When one Ne atom in Si32C16O48H32 model of organosilicate glass (SiCOH) in which one bridge in four is CH2 (at one cell's bottleneck, centred 1.85 Å from the nearest atom of the undisturbed glass, closest contact Ne to H 2.07 Å) is calculated with PBE0-D3(BJ) on r²SCAN+rVV10 geometries (remark: not checked against measurements; the glass is a bond-switching model), the energy barrier for permeation from the gas phase to the highest saddle point on the most favourable path through the glass is 0.11 eV and the Ea for diffusion (highest transition state on the easiest route through the glass vs. the most stable site) is 0.15 eV.

When an O₂Si-back-bonded Si dangling bond near the SiO2/Si(110) interface (1.4 Å into the amorphous SiO2 from interface 1, total charge 0, reaction: Si• + HF → Si-F + H) is calculated with LC-ωPBE (remark: one path at one site in one model; the released atom ends up bonded, not free; not checked against measurements), the ΔEIS vs. DB⁰ + HF(g) is -0.02 eV, the final-state energy relative to the isolated neutral dangling bond and gas-phase HF is -1.04 eV and the reaction energy from isolated reactants to isolated products is -0.74 eV.

When Ta single atom on pristine 1T-phase PtSe2 monolayer, free-standing (where it lands, in a periodic sheet of 48 atoms) is calculated with HSE06+rVV10 on r²SCAN+rVV10 geometries (remark: the spin state depends on the k-mesh), the HOMO level, with the atom-side vacuum level as zero is -5.12 eV and the bottom empty electronic level, measured from the vacuum level on the side where the atom sits is -4.49 eV.

We ran DFT (LDA) on (Sr, Sn) co-doped layered hexagonal GaN with 8.33% Sr and 8.33% Sn on the cation sites, layers held flat (stress-free, one quasi-random Ga40Sr4Sn4N48 cell) (remark: not checked against measurements) and found that its cell length a is 3.394 angstrom and its c is 4.697 angstrom.

When methylsilane adsorbed on amorphous Al2O3 film surface with an areal OH density of 7.2/nm² (1.11 nm² cell, gas at 10 Pa) is calculated with transition-state theory on optB88-vdW//r²SCAN+rVV10 (remark: not checked against measurements; includes a surface proton's move; one patch of a glass that a learned potential made; the slab has a lower form), the log₁₀ of the equilibrium fractional surface coverage of the undissociated molecule at 250 °C, reactions excluded is -6.7.

We ran DD-PBE0 on r²SCAN geometries on H-free amorphous silicon oxycarbide (9% C) with one extra Li atom (charge +1, Fermi level at mid-gap, mean over cells' lowest sites) (remark: not checked against measurements; the glass is a bond-switching model) and found that its solution energy relative to a free Li atom is -3.47 eV.

When Ga-vacancy-assisted migration of Ga-site Zn in monoclinic gallium oxide (path: the lowest for long-range travel along one line, charge -4) is calculated with hybrid DFT (HSE06) (remark: the pair may not be bound; a rival form or path lies close; not checked against measurements), the volume of migration, defined as +∂Em/∂p is 1.8 Å^3, the biaxial strain sensitivity of the activation energy for migration, (001) plane, tension positive is 29 meV/% and the strain sensitivity of the diffusion (migration) barrier, ∂Em/∂ε, uniaxial stress along [100], tension positive is 97 meV/%.

When interstitial F in a non-crystalline In-Ga-Zn mixed oxide (In:Ga:Zn = 2:2:1 by moles of metal) (at a site where it rests at charge -1 as a fluoride ion, with F bonded to In at 2.19 Å, In at 2.25 Å, In at 2.56 Å, Fermi level at the conduction band minimum, against ½F2) is calculated with hybrid DFT (HSE06) (remark: a learned potential made the glass; not checked against measurements; one site in one model; includes a lasting rearrangement of the glass), the energy of formation for charge state -1 is -3.39 eV.

We ran r²SCAN-D4//ωB97X-D3(BJ) on the gas-phase dissociative ionization e⁻ + W(CO)4(NH3) → W(CO)3(NH3) + CO⁺ + 2 e⁻ (remark: not checked against measurements) and found that its minimum energy thermochemically required for the reaction at 0 K is 15.89 eV.

When the reaction H(g) → H(surface) on rearranged form of bare C54-TiSi2(001), after adsorbing 0.6 H per nm² (1.57 nm² cell) is calculated with RPBE//r²SCAN+rVV10 (remark: not checked against measurements), the mean differential reaction energy over the range from zero to this coverage is -2.42 eV.

When a regular Zn-O bond near the interface of amorphous HfO2 on amorphous InGaZn4O7 (0.2 Å into the amorphous HfO2 from interface 1, total charge 0, reaction: among the atoms of Zn-O + HF, a step that breaks Zn-O, Zn-O, Hf-O, Hf-F, Hf-O, Hf-O, Hf-F, Hf-O and O-H and forms Ga-O, Hf-O, Hf-O, Hf-O, Hf-F, Hf-F and O-H) is calculated with r²SCAN + transition-state theory with a kT/h prefactor (remark: one path at one site in one model; a more direct path may be much lower; not checked against measurements), the log10 of the zero-point-energy-corrected forward reaction frequency in Hz (s⁻¹) at 125 °C is -7.4, the log10 of the zero-point-energy-corrected forward reaction frequency in Hz (s⁻¹) at 400 °C is 1.1, the log10 k_−1 (k_−1 in s⁻¹, reverse step, ZPE-corrected) at 125 °C is -2.7 and the log10 k_−1 (k_−1 in s⁻¹, reverse step, ZPE-corrected) at 400 °C is 3.9.

We ran DFT-PBEsol on substitutional Sn on Si sites at the (110) twin boundary of MnP-type NiSi (one solute atom per 0.68 nm²) (remark: not checked against measurements; the fracture surfaces are metastable) and found that its Rice-Wang strengthening energy per solute atom (positive = strengthening, negative = embrittling), solute left at its as-cleaved site is -1.41 eV.

We ran RPBE on rescaled PBEsol geometries on a (335) slab of Rh (rhodium) (Fm-3m) (unreconstructed, vicinal to (111)) (remark: not checked against measurements) and found that its surface energy σ is 2.05 J/m^2.

When a suspended (001)-oriented film, 0.39 nm in thickness, of MoSi2 (molybdenum disilicide) (I4/mmm) (3 atomic layers, both faces Si-terminated and cut 1.29 Å above the next Mo layer) is calculated with PBEsol on rescaled r²SCAN geometries (remark: the relaxation wasn't fully converged; functionals differ widely on its moments), the DOS at EF is 1.33 states/(eV atom).

When an H atom (of a hydroxyl; nearest O at 0.969 and 2.43 Å; its O has Ga at 2.08 Å (which has 6 O), Ga at 2.09 Å (6 O), In at 2.26 Å (4 O)) at interstitial H (charge -1; as a hydroxyl; nearest metals Ga at 2.3 Å, Ga at 2.5 Å, In at 2.7 Å, Ga at 2.9 Å and In at 3.1 Å) in amorphous In-Ga-O with In:Ga = 1:2 is calculated with HSE06 on r²SCAN geometries (remark: such values missed their lab check, which had only other elements; a learned potential made the glass; metals trap two of the electrons, and in HSE06 such forms are almost never as stable as charge +1), the electric quadrupole coupling constant C_Q of the ²H nucleus is 0.295 MHz and the EFG asymmetry parameter η is 0.01.

When c-[C(CHC)CHCHCHCHCH]* + O* → c-[C(CHC)CHCCHCHCH]* + OH* on Ru(0001) is calculated with rev-vdW-DF2, the TS C···H distance (bond cleavage) is 1.56 angstrom, the forming H-O bond distance at the TS is 1.18 angstrom, the imaginary frequency of the transition state (magnitude, rigid slab) is 1262 cm⁻¹, the net Bader charge on the adsorbate in the activated complex is -1.68 e and the ZPE correction to Ea,fwd is -0.17 eV.

When the O vacancy in Ru(0001)/a-SiO2/Ru(0001) with Δn_O = +1.1 nm⁻² (1.8 Å from the electrode's outer plane at interface 2, at a site bonded to 2 Ru + 1 Si, 10.5×10¹³ per cm²) is calculated with DFT-PBEsol (remark: one site in one model), the defect-to-electrode electron transfer (Bader charge analysis) is 0.52.

We ran ωB97X-D3(BJ) on gaseous MoHF5 (name: pentafluorohydridomolybdenum) and found that its Hirshfeld atomic charge of Mo is 1.06 e, its Hirshfeld atomic charge of H is -0.03 e and its Hirshfeld net atomic charge on each fluorine is -0.21 e.

We ran optB88-vdW//rev-vdW-DF2 on SiF4* → SiF3* + F* on Mo(110) (remark: the same calculation in rev-vdW-DF2 missed its lab check; the saddle is mainly another motion than the bond's breaking) and found that its activation energy (Ea) relative to the adsorbed reactant state is 0.18 eV and its transition-state level on the energy profile, with the gas-phase reactant as zero is -0.11 eV.

When the reaction 3 Rh(CH2CHCH2)3(g) + 4 SiH3N(CH3)2(g) → Rh3Si4(s) + 9 CH3CHCH2(g) + 4 CH3NCH2(g) + 7/2 H2(g) is calculated with r²SCAN+rVV10//rev-vdW-DF2 (remark: this method missed its lab check, putting depositions too far uphill), the ΔE_rxn (electronic) is -5.30 eV, the ΔG_rxn (200 °C, each gas at 1 bar) is -12.68 eV, the ΔG_rxn (300 °C, each gas at 1 bar) is -14.14 eV and the ΔG_rxn (400 °C, each gas at 1 bar) is -15.60 eV.

When the Σ = 3 (441)/(225)[1-10] asymmetrical tilt boundary in CsCl-type IrAl is calculated with DFT (r2SCAN) (remark: not checked against measurements), the separation work is 3.40 J/m^2.

When a C atom (bonded to 3 H and C; C-C 1.53 Å; one of 8 alike) of gaseous (N,N'-diisopropylacetamidinato)copper dimer ([Cu(iPr-amd)]2) (isolated molecule) is calculated with PBEsol ΔSCF on r²SCAN+rVV10 geometries (remark: its lab check passed, but lacked some of these elements), the binding energy Eb of the carbon 1s level with respect to the vacuum level on a scale anchored to one measured peak is 289.92 eV and the C 1s chemical shift referenced to the carbon atom bonded to 4 H in the free CH4 molecule is -0.92 eV.

When tetrakis(dimethylamido)hafnium adsorbed on a full inhibitor layer of bis(dimethylamino)dimethylsilane (bound by SiMe2(NMe2)2 + 2 H* → SiC4H13N* + C2H7N; 2.0 per nm²) on amorphous WO3, OH coverage 4.1 nm⁻² (native WOx model) (1.46 nm² cell) is calculated with ωB97M-V//r²SCAN+rVV10 (remark: not checked against measurements; one patch of a glass that a learned potential made; other bonds change too), the non-dissociative adsorption energy (negative if bound) is -0.85 eV.

When Ga7Pt3 (Im-3m) (r2SCAN structure) is calculated with r²SCAN+SOC, the average Fermi velocity is 8.20 ×10⁵ m/s.

When Nb on W's site in free-standing monolayer WSe2 (2H) under 2% biaxial tension is calculated with hybrid DFT (HSE06) (remark: such values missed their lab check), the (0/-) level relative to the valence band maximum is 0.53 eV, the (0/-) level's depth below the conduction band minimum is 1.26 eV and the defect level ε(0/-1) with respect to the vacuum level is -5.03 eV.

We ran ωB97M-V//ωB97X-D3(BJ) on the gas-phase dissociative electron attachment e⁻ + LaCl2(OMe) → LaCl2⁻ + OCH3 (remark: not checked against measurements) and found that its minimum energy thermochemically required for the reaction at 0 K is 3.75 eV.

When an antiparallel bilayer of PtS2 on GaS midway between AbbA BaC and AbbA CbA stacking (sites lettered from the bottom, anions in capitals, strained to a common lattice) is calculated with DFT (LDA) (remark: not checked against measurements), the total energy relative to the AbbA BaC-stacked bilayer is 13.41 meV per unit cell, the interlayer separation measured between the facing planes of atoms is 3.023 angstrom and the Δφ (electrostatic potential in vacuum, above minus below) is -160.2 mV.

We ran rev-vdW-DF2//r²SCAN+rVV10 on HF adsorbed on α-cristobalite SiO2(101) with 4.9 OCH3 per nm² (coverage 0.61 per nm², intact) (remark: not checked against measurements) and found that its adsorption energy E_ads (negative = exothermic) is -0.48 eV.

When the reaction F* + H* → HF(g) (recombinative desorption) at two neighbouring atoms of a step's edge (C-F and C-H) on otherwise H-terminated 4H-SiC(0001) with bilayer steps (2.62 nm² cell) is calculated with r²SCAN+rVV10 (remark: not checked against measurements; its electronic state is in doubt; other bonds change too; the surface rearranged as it relaxed), the ΔEr to the adsorbed product state, prior to desorption is 2.33 eV and the E_des (product) is 0.24 eV.

When Si–C acid hydrolysis by H3O⁺(aq) in SiC or SiCO modeled as a Si(OH)2F-CH2SiH3 cluster (3 further explicit waters, etchant at 1 mol/L, direct path with no adduct) is calculated with LC-ωPBE-D3(BJ)/SMD//B3LYP-D4 (remark: this method missed its lab check; no saddle was found, so a constrained structure stands in for it; probably too high, as the hydronium must stay beside the bond), the Gibbs energy of the second transition state relative to the separated reactants (Si-O forms, Si-C breaks and H transfer, 25 °C) is 176.9 kJ/mol.

We ran HSE06 on r²SCAN+rVV10 geometries on a free-standing (110) film of 5 cation layers cut from monoclinic (P21/c) HfO2 (bare) (remark: not checked against measurements) and found that its surface energy σ (mean of both faces) is 1.73 J/m^2, its energy with respect to the bulk monoclinic (P21/c) phase is 816.4 meV per cation and its magnitude of the vacuum-level step across the film is 0.04 eV.

We ran r²SCAN+rVV10 on the reaction Hf(NMe2)4 → C8H23HfN4* + H* (by C-H scission, on the surface's metal atoms; Hf(NMe2)4 = tetrakis(dimethylamido)hafnium) on bare TiN(100) (1.16 nm² cell) (remark: crowded by its periodic images) and found that its Bader charge of the reacting Ti atom at the transition state is 1.80 e, its Bader charge of the reacting C atom at the transition state is 0.16 e and its Bader charge of the reacting H atom at the transition state is -0.34 e.